1. underdense amorphous InGaZnO$_{4}$ of density 4.75 g/cm³, O atom (neighbours Ga at 1.87 Å (which has 4 O), In at 2.13 Å (4 O), In at 2.15 Å (4 O); 3.08 Å from the defect) at an O vacancy (charge +1; the missing O was bonded to 1 In, 1 Ga and 1 Zn; nearest metals Zn at 1.9 Å, In at 2.1 Å, Ga at 2.1 Å, Ga at 3.1 Å and Zn at 3.7 Å): HSE06 on r²SCAN geometries (remark: not checked against measurements; a learned potential made the glass; this form is never the stable one in HSE06) one-third of the trace of the ¹⁷O hyperfine tensor -109 MHz, ¹⁷O hyperfine principal value (smallest in magnitude) -95.0 MHz, ¹⁷O HFC tensor principal value of intermediate magnitude -95.0 MHz, largest-magnitude principal value of the ¹⁷O hyperfine tensor -136 MHz